Relaxed structures from a DFT study of the gas-phase insertion MoI4 + SiF2 → Mo(SiF2I)I3

They can include metastable forms and fragments. Learned potentials proposed many of the starting structures.

A free molecule (2 F, 4 I, 1 Mo and 1 Si atoms, triplet), relaxed in ωB97X-D3(BJ):
8
pbc="F F F"
Mo 1.117 -0.838 0.382
F -2.071 -0.379 -0.624
Si -0.761 0.495 -0.369
F -0.469 1.242 -1.748
I -1.358 2.197 1.236
I 0.999 -2.184 -1.744
I -0.123 -1.687 2.411
I 2.667 1.153 0.458

A free molecule (2 F, 4 I, 1 Mo and 1 Si atoms, singlet), relaxed in ωB97X-D3(BJ):
8
pbc="F F F"
Mo 0.575 -0.036 -0.983
F -1.321 1.56 1.485
Si -0.534 0.254 1.057
F -0.241 -0.502 2.412
I -1.986 -1.052 -0.481
I 1.745 -2.186 -0.253
I 1.996 1.758 0.186
I -0.233 0.204 -3.424

An intermediate (2 F, 4 I, 1 Mo and 1 Si atoms, triplet), relaxed in ωB97X-D3(BJ):
8
pbc="F F F"
Mo -0.748 -0.752 -0.506
I 1.965 -1.066 -0.566
I -1.184 -1.89 1.754
I -0.906 -1.933 -2.804
I -2.034 1.466 0.182
F 1.213 2.161 -0.375
Si 0.655 0.901 0.4
F 1.038 1.114 1.914

The reactants' complex (2 F, 4 I, 1 Mo and 1 Si atoms, triplet), relaxed in ωB97X-D3(BJ):
8
pbc="F F F"
Mo -0.449 0.842 -0.282
I 1.919 1.736 -0.446
I -1.155 -0.485 1.847
I -1.662 0.416 -2.475
I -1.628 3.006 0.379
F 0.547 -1.211 -0.731
Si 0.562 -2.413 0.46
F 1.866 -1.89 1.247

The reactants' complex (2 F, 4 I, 1 Mo and 1 Si atoms, triplet), relaxed in ωB97X-D3(BJ):
8
pbc="F F F"
Mo -0.508 -0.225 -0.82
I 1.808 -0.54 -1.807
I -1.05 -1.288 1.497
I -1.748 -1.983 -2.191
I -1.803 1.822 -1.587
F 0.552 1.293 0.588
Si 0.722 0.928 2.232
F 2.027 -0.006 2.087
